Calculated properties

wurtzite AlN, aluminum-site zinc (Zn_Al), charge 0, spin 1/2, about C3v symmetry, nucleus: Al with 4 N at 1.85 to 1.91 Å, 3.76 Å from the atom with the most spin, mean of 6 alike by PBEsol on HSE06 geometries => quadrupole coupling eQVzz/h of ²⁷Al -3.13 MHz, net spin on the atom (in its Voronoi cell) 0.000 electrons
alpha-Al2O3 (space group R-3c), N on O's site next to Zn on Al's site, charge +1, spin 1/2, about C1 symmetry, nucleus: Al with 5 O at 1.86 to 1.96 Å and 1 N at 2.03 Å, 2.03 Å from the atom with the most spin by DD-PBE0 on HSE06 geometries (remark: this charge is never the stable one) => quadrupole coupling eQVzz/h of ²⁷Al 3.57 MHz, net spin on the atom (in its Voronoi cell) -0.004 electrons